{"compound": "substrate-free ZrO2 film with a thickness of 6 cation layers, cut parallel to the (010) plane of the polar Pca21 crystal", "system": "polar axis c, 2×1 cell, bare, doped with 1 Sr for Zr and 1 O vacancy per 54 Å² cell, dopants in the second cation layer", "method": "r2SCAN+rVV10", "remark": "not checked against measurements", "mean change on doping in the bond vectors of cation layer 1, counted from the face near the dopants [Å]": 0.59, "mean change on doping in the bond vectors of cation layer 2, counted from the face near the dopants [Å]": 0.77, "mean change on doping in the bond vectors of cation layer 3, counted from the face near the dopants [Å]": 0.55, "mean change on doping in the bond vectors of cation layer 4, counted from the face near the dopants [Å]": 0.28, "mean change on doping in the bond vectors of cation layer 5, counted from the face near the dopants [Å]": 0.09, "mean change on doping in the bond vectors of cation layer 6, counted from the face near the dopants [Å]": 0.03}
{"compound": "a free-standing (-111) film of 6 cation layers cut from monoclinic (P21/c) Hf0.5Zr0.5O2", "system": "Hf and Zr in alternate planes, bare, doped with 2 N for O and 1 O vacancy per 44 Å² cell, dopants in the outermost cation layer", "method": "r2SCAN+rVV10", "remark": "not checked against measurements", "mean change on doping in the bond vectors of cation layer 1, counted from the face near the dopants [Å]": 0.41, "mean change on doping in the bond vectors of cation layer 2, counted from the face near the dopants [Å]": 0.07, "mean change on doping in the bond vectors of cation layer 3, counted from the face near the dopants [Å]": 0.02, "mean change on doping in the bond vectors of cation layer 4, counted from the face near the dopants [Å]": 0.01, "mean change on doping in the bond vectors of cation layer 5, counted from the face near the dopants [Å]": 0.00, "mean change on doping in the bond vectors of cation layer 6, counted from the face near the dopants [Å]": 0.00}
{"compound": "freestanding anatase-phase (I41/amd) TiO2 nanosheet with (101) faces and 6 cation layers", "system": "2×1 cell, bare, doped with 2 N for O and 1 O vacancy per 39 Å² cell, dopants in the outermost cation layer", "method": "r2SCAN+rVV10", "remark": "not checked against measurements", "mean change on doping in the bond vectors of cation layer 1, counted from the face near the dopants [Å]": 0.41, "mean change on doping in the bond vectors of cation layer 2, counted from the face near the dopants [Å]": 0.13, "mean change on doping in the bond vectors of cation layer 3, counted from the face near the dopants [Å]": 0.05, "mean change on doping in the bond vectors of cation layer 4, counted from the face near the dopants [Å]": 0.02, "mean change on doping in the bond vectors of cation layer 5, counted from the face near the dopants [Å]": 0.01, "mean change on doping in the bond vectors of cation layer 6, counted from the face near the dopants [Å]": 0.01}
{"compound": "substrate-free ZrO2 film with a thickness of 6 cation layers, cut parallel to the (100) plane of the polar Pca21 crystal", "system": "polar axis c, 1×2 cell, bare, doped with 2 N for O and 1 O vacancy per 51 Å² cell, dopants in the second cation layer", "method": "r2SCAN+rVV10", "remark": "not checked against measurements; the doped film is only metastable", "mean change on doping in the bond vectors of cation layer 1, counted from the face near the dopants [Å]": 0.60, "mean change on doping in the bond vectors of cation layer 2, counted from the face near the dopants [Å]": 0.49, "mean change on doping in the bond vectors of cation layer 3, counted from the face near the dopants [Å]": 0.18, "mean change on doping in the bond vectors of cation layer 4, counted from the face near the dopants [Å]": 0.07, "mean change on doping in the bond vectors of cation layer 5, counted from the face near the dopants [Å]": 0.04, "mean change on doping in the bond vectors of cation layer 6, counted from the face near the dopants [Å]": 0.02}